First-principles data

gas-phase dissociative ionization e⁻ + SiH2(OiPr) → SiH(OiPr)⁺ + H + 2 e⁻; r²SCAN-D4//ωB97X-D3(BJ) (remark: not checked against measurements); 0 K thermochemical threshold energy 10.45 eV
bare Mo(110) surface, reaction HfCl4 → HfCl3* + Cl* at a full inhibitor layer of acetylacetone (enol) (bound by Hacac → C5H7O2* + ½ H2; 3.3 per nm²), less one molecule per cell,, 1.54 nm² cell, gas at 10 Pa; transition-state theory on r²SCAN+rVV10 (remark: not checked against measurements; the product can fall back, so it assumes a further step that takes 1 s; with estimated vibrations); lg(r_net / s⁻¹) per site, competing pathways excluded, T = 150 °C 2.4; lg(r_net / s⁻¹) per site, competing pathways excluded, T = 250 °C 1.9; lg(r_net / s⁻¹) per site, competing pathways excluded, T = 350 °C 0.2
complex formation step NH2OH + [Y(H2O)8]³⁺ ⇌ [Y(NH2OH)(H2O)7]³⁺ + H2O in aqueous medium, ligand, in any protonation state: hydroxylamine; r²SCAN-D4/SMD//B3LYP-D4 with no outer waters (remark: the same calculation in ωB97M-V/SMD missed its lab check; the method's mean absolute error on like measurements is 8.8 log units); log10 of the association constant at 25 °C 1.2
one Nb atom on free-standing monolayer 1H-MoS2 with O in place of one S of the upper face; r²SCAN+rVV10 (remark: not checked against measurements; a trap on the path costs more to leave; from below, a trap on the path costs more to leave; assumes that the spin changes freely); permeation barrier through the sheet from the upper side, relative to the adsorption site where the atom lands 2.53 eV; Ea for penetration of the sheet from below, from the landing site 1.91 eV
gas-phase dissociation SiMe2(NH2) → SiMe2 + NH2; B2GP-PLYP-D3(BJ)//ωB97X-D3(BJ) (remark: not checked against measurements); energy required to break the bond at T = 0 K 3.47 eV
an O vacancy near the interface of amorphous Al2O3 on amorphous InGaZnO4, 5.1 Å into the amorphous InGaZnO4 from interface 2, at a site bonded to 2 In + 2 Zn; DFT-HSE06 (remark: one site in one model; a metastable level; the glass itself may hold the carrier; not converged with the cell's size; this method missed its lab check; includes rebonding); vertical CTL (+1 → 0) referenced to the VBM of a-InGaZnO4 3.02 eV; energy gained by relaxing the defect in charge state 0 from the geometry of charge state +1 1.00 eV; vertical CTL (0 → +1) referenced to the VBM of a-InGaZnO4 0.90 eV; energy gained by relaxing the defect in charge state +1 from the geometry of charge state 0 1.12 eV; 1D configuration coordinate offset ΔQ, charge states +1/0 5.6 amu^½ Å
SiC (F-43m), interstitial H at the extrinsic stacking fault on (111), charge +1; DFT-r2SCAN; H Bader charge (most energetically favorable site at or next to the fault plane) 0.09 e; nearest-neighbor distance of H at the lowest-energy site in or adjacent to the fault 1.109 Å; Bader charge of H far from the fault 0.05 e; distance between H and its closest neighboring atom, far from the fault 1.111 Å
*Rh(CH2CHCHCH2) + *O → *Rh(CH2CHCCH2) + *OH on Rh(211); rev-vdW-DF2 (remark: this method missed its lab check); activation barrier with respect to the separately adsorbed reactants 1.64 eV
W(CO)6 adsorbed on bare Si(100), with buckled dimers (p(2×2)), coverage 0.85 per nm², reacted: split into WC5O5 (on Si) and CO (on Si), 1 W-C bond opened; ωB97M-V//r²SCAN+rVV10 (remark: the same calculation in r2SCAN+rVV10 missed its lab check; other products may be lower); reactive chemisorption energy, gas-phase reference (negative = exothermic) -1.90 eV
Si-N bond-breaking reaction in wet etching of silicon nitride by aqueous F⁻ (cluster model Si(NH2)2F-NHSiH3), 1 further explicit water, etchant at 1 mol/L, associative path; ωB97M-V/SMD//B3LYP-D4 (remark: this method missed its lab check; with so few waters the separated reactants lie too high, so the etchant seems too reactive); ΔG of the reactant complex vs. separated reactants (25 °C) 12.3 kJ/mol; activation free energy from the separated reactants to the first transition state (Si–F bond formation) at 25 °C 24.3 kJ/mol; ΔG of the adduct intermediate with respect to the separate reactants at 25 °C -26.1 kJ/mol; ΔG_TS2 (Si-N breaking + H transfer, T = 25 °C, relative to the free reactants) 59.8 kJ/mol; G_rel of the product complex (25 °C, reference: infinitely separated reactants) -43.7 kJ/mol
bcc Mo(110) with a thin TaN capping layer made by melt-quenching, layer of 45 atoms per nm², mean of 2 samples, 112 Å² surface cell; PBEsol + Boltzmann transport (remark: the same calculation in r2SCAN missed its lab check; a learned potential made the layer); complement of the specularity parameter, 1 - p (0 for specular scattering) 0.764; excess resistivity × film thickness per surface, thick-film limit, mean over current directions 7.83 μΩ cm nm; resistivity increase due to surface scattering times film thickness, per surface, for thick films carrying current along [001] 8.83 μΩ cm nm; resistivity increase due to surface scattering times film thickness, per surface, for thick films carrying current along [1-10] 6.82 μΩ cm nm
MgO, Zr incorporated on the Mg sublattice (Zr_{Mg}), charge +2, no free-carrier scattering, 1e20 defects/cm³; PBEsol (partly with r²SCAN force constants) + T-matrix and Boltzmann transport (remark: the same calculation in r2SCAN missed its lab check on dopants that give free carriers; the defect's scattering is probably a little low); lattice thermal conductivity κL at 200 K 56.3 W/(m K); lattice thermal conductivity κL at 400 K 30.2 W/(m K); lattice thermal conductivity κL at 600 K 20.3 W/(m K)